Simulation summary

| formula | system | theory | remark | IR intensity per cell with the field normal to the surface [km/mol] |
|---|---|---|---|---|
| α-cristobalite SiO2(101) surface with 4.9 single silanol groups per nm² | band of the O-H stretch of hydrogen-bonded OH bonded to Si (one mode per cell) at the reacting site before the step O-MoOCl3* + H → O-MoOCl2* + HCl (earlier: MoOCl4 binds at O-H and loses Cl as HCl), 1.6 nm² surface cell | r²SCAN+rVV10 | not checked against measurements | 130 |